DFT results

Formula & Symmetry & System & Functional & Remark & Result & experimental value \\
\hline
hexagonal LiCaGa & No. 187 & - & WC & - & energy of formation -0.30 eV per atom & - \\
cubic Na3As & No. 225 & - & PW91 & doubtful: the gap is so narrow that the bands may be crossed or inverted & computed smallest direct gap 0.118 eV & - \\
α-GeTe & R3m & - & DFT-r2SCAN & - & computed band gap 0.58 eV & optical gap = 0.5 eV \\
monoclinic Si5GeN8 & No. 6 & +2.4% uniaxial strain along [010] & DFT-PBEsol & - & volume 10.9 Å³ per atom & - \\
tetragonal Cu8O3S & No. 111 & -1% uniaxial strain along [110] & DFT-PBEsol & - & mean electron mass 0.35 electron masses & - \\
MnFeBr4 & - & 2D sheet, +4% uniaxial strain in its plane, at right angles to a shortest lattice vector, other dimensions held & RPBE & - & density of states at the Fermi level 0.843 states/eV per atom; spin polarisation near the Fermi level -100 %; largest spin moment on one atom 4.369 μB & - \\
FeSi-type RuSi & No. 198 & - & DFT-PBEsol & - & volume 12.9 Å³ per atom & - \\
WSSe & - & 2D sheet, -1% biaxial strain in its plane & DFT-PBEsol & - & ionization potential 5.33 eV & - \\